We ran r2SCAN, with independent particles on MgNiTe [F-43m] and found that its extinction coefficient κ of the film at a wavelength of 365 nm is 1.92 and its optical constant n of the film at a wavelength of 365 nm is 2.95. We ran r2SCAN with the gap of HSE06, with independent particles on HfTaIr2SnBi [P-4m2] and found that its extinction coefficient κ of the film at a wavelength of 365 nm is 3.22 and its optical constant n of the film at a wavelength of 365 nm is 4.40. When Hf2TiIr3BiSb2 [I-4m2] is calculated with r2SCAN with the gap of HSE06, with independent particles, the extinction coefficient κ of the film at a wavelength of 365 nm is 2.30 and the optical constant n of the film at a wavelength of 365 nm is 4.14. We ran r2SCAN, with independent particles on HfIr3H [P4/mmm] and found that its extinction coefficient κ of the film at a wavelength of 365 nm is 3.10 and its optical constant n of the film at a wavelength of 365 nm is 3.92. We ran r2SCAN, with independent particles on NiSi2 [Fm-3m] and found that its extinction coefficient κ of the film at a wavelength of 365 nm is 3.60 and its optical constant n of the film at a wavelength of 365 nm is 2.86. We ran r2SCAN with the gap of HSE06, with independent particles on wurtzite InSb [P63mc] and found that its extinction coefficient κ of the film at a wavelength of 365 nm is 2.95 and its optical constant n of the film at a wavelength of 365 nm is 3.68. We ran r2SCAN with the gap of HSE06, with independent particles on Sc3TiRh4AsTe3 [I222] and found that its extinction coefficient κ of the film at a wavelength of 365 nm is 2.46 and its optical constant n of the film at a wavelength of 365 nm is 3.54. When hexagonal ReB2 [P63/mmc] is calculated with r2SCAN, with independent particles, the extinction coefficient κ of the film at a wavelength of 365 nm is 1.82 and the optical constant n of the film at a wavelength of 365 nm is 3.07. We ran r2SCAN, with independent particles on W2MoReC4 [Amm2] and found that its extinction coefficient κ of the film at a wavelength of 365 nm is 2.41 and its optical constant n of the film at a wavelength of 365 nm is 4.02. We ran r2SCAN with the gap of HSE06, with independent particles on HfTaCo2SnBi [P-4m2] and found that its extinction coefficient κ of the film at a wavelength of 365 nm is 3.08 and its optical constant n of the film at a wavelength of 365 nm is 3.47. We ran r2SCAN with the gap of HSE06, with independent particles on Ti3TaFe2NiIrAs4 [Cm] and found that its extinction coefficient κ of the film at a wavelength of 365 nm is 2.77 and its optical constant n of the film at a wavelength of 365 nm is 3.94. We ran r2SCAN+U with the gap of HSE06, with independent particles on NiPd4O5 [P42/m] and found that its extinction coefficient κ of the film at a wavelength of 365 nm is 1.28 and its optical constant n of the film at a wavelength of 365 nm is 3.36. When NiSi3P4 [Pmn21] is calculated with r2SCAN with the gap of HSE06, with independent particles, the extinction coefficient κ of the film at a wavelength of 365 nm is 2.51 and the optical constant n of the film at a wavelength of 365 nm is 3.75. When Ta3VMo2Si12 [C222] is calculated with r2SCAN, with independent particles, the extinction coefficient κ of the film at a wavelength of 365 nm is 2.39 and the optical constant n of the film at a wavelength of 365 nm is 3.97. We ran r2SCAN, with independent particles on cubic Ti2C and found that its extinction coefficient κ of the film at a wavelength of 365 nm is 1.87 and its optical constant n of the film at a wavelength of 365 nm is 2.94. When InGa2AlBi2Sb2 [Fmm2] is calculated with r2SCAN, with independent particles, the extinction coefficient κ of the film at a wavelength of 365 nm is 2.71 and the optical constant n of the film at a wavelength of 365 nm is 3.92.